Simulation summary

wurtzite aluminum nitride in P6<sub>3</sub>mc, No. 186, ruthenium substituting for aluminum (RuAl), charge -2, spin 3/2, about C3v symmetry, nucleus: Al with 4 N at 1.88 to 1.89 Å, 5.23 Å from the atom with the most spin
functional: HSE06
quadrupole coupling constant C<sub>Q</sub>(²⁷Al): -0.28 MHz
∫(ρ↑ − ρ↓) dV over the atom's Voronoi cell: 0.002 electrons
PAW-sphere s spin population of the atom: 0.001 electrons
l = 1 component of the spin population in the atom's PAW sphere: 0.001 electrons

monoclinic HfO2 in P21/c, S on O's site next to Sn on Hf's site, in its lowest form at each charge
functional: HSE06
remark: not checked against measurements
defect relaxation volume in charge state -2 at E<sub>F</sub> = E<sub>VBM</sub>: 17.6 Å^3
trace of the relaxation volume tensor for q = -2, E<sub>F</sub> at the CBM: 17.5 Å^3
sensitivity of the defect formation energy to biaxial tensile strain in the (001) plane, charge state -2, electron chemical potential at the VBM: -550 meV/%
slope of defect formation energy vs. tensile strain, uniaxial stress along [100], charge -2, Fermi level at the valence band edge: -159 meV/%